First-principles data

HSE06 gives orthorhombic Ti<sub>3</sub>CoRu<sub>2</sub>Si<sub>3</sub> (titanium cobalt ruthenium silicide) (#38) (remark: doubtful: it includes the strain energy of another functional's geometry) an energy of mixing ΔE<sub>mix</sub> (reference states: TiCoSi and TiRuSi, both in space group P-62m) of 6.031 meV/atom.